DFT results

crystal & space group & method & V/N [Å^3/atom] \\
\hline
In3GaP4 & P-43m & r2SCAN+rVV10 & 24.1 \\
tetragonal Ag2MgSnTe4 & I-42m & r2SCAN+rVV10 & 33.1 \\